Computed values

| formula | symmetry | functional | remark | result |
|---|---|---|---|---|
| rhombohedral ZrVCN | R3m | DFT (PBEsol) | without LO-TO splitting | top zone-centre optical mode 664 cm-1 |
| trigonal SnAl₂Pd₉ | P3̄m1 | DFT (PBEsol) | - | ΔEf -0.6 eV atom⁻¹ |